According to the learned potential PET-OMat (on structures that it relaxed and DFT didn't), Li2UO4 in Pbam (ion: Li, by: vacancy) has a Li vacancy migration barrier from a machine-learned potential of 0.17 eV and an E$_m$(V_Li) for 3D percolation (MLIP) of 0.65 eV. According to the learned potential PET-OMat (on structures that it relaxed and DFT didn't), LiCrMo$_2$O$_8$ in P2, No. 3 (ion: Li, by: vacancy) has a Li vacancy migration barrier from a machine-learned potential of 0.91 eV and an E$_m$(V_Li) for 3D percolation (MLIP) of 2.44 eV. At the the learned potential PET-OMat (on structures that it relaxed and DFT didn't) level, lithium iron(III) oxide in I$\bar{4}$2d, No. 122 (ion: Li, by: vacancy) shows a Li vacancy migration barrier from a machine-learned potential of 0.83 eV and an E$_m$(V_Li) for 3D percolation (MLIP) of 0.83 eV. According to a learned potential (on structures that it relaxed and DFT didn't), Li3SbS4 in I-42m (ion: Li, by: vacancy, directions: 1) has a Li vacancy migration barrier from a machine-learned potential of 0.36 eV. At the the learned potential PET-OMat (on structures that it relaxed and DFT didn't) level, Li2Mn(OH)6 in R3 (ion: Li, by: vacancy) shows a Li vacancy migration barrier from a machine-learned potential of 0.88 eV and an E$_m$(V_Li) for 3D percolation (MLIP) of 1.11 eV. According to the learned potential PET-MAD (on structures that it relaxed and DFT didn't), LiSn in R$\bar{3}$, No. 148 (ion: Li, by: vacancy) has a Li vacancy migration barrier from a machine-learned potential of 0.38 eV and an E$_m$(V_Li) for 3D percolation (MLIP) of 0.52 eV. At the the learned potential PET-OMat (on structures that it relaxed and DFT didn't) level, LiBiCuO$_4$ in Imma, No. 74 (ion: Li, by: vacancy) shows a Li vacancy migration barrier from a machine-learned potential of 0.34 eV and an E$_m$(V_Li) for 3D percolation (MLIP) of 0.50 eV. At the the learned potential PET-MAD (on structures that it relaxed and DFT didn't) level, LiTlCl$_2$ in I4/mcm, No. 140 (ion: Li, by: vacancy) shows a Li vacancy migration barrier from a machine-learned potential of 0.39 eV and an E$_m$(V_Li) for 3D percolation (MLIP) of 1.03 eV.